DFT results

1. Ti2HfSiO8 [Cmm2]: r2SCAN+D3(BJ)-ATM volume 10.2 Å³ per atom
2. Sn4SSeTe2 [R3m]: SOGGA volume 27.3 Å³ per atom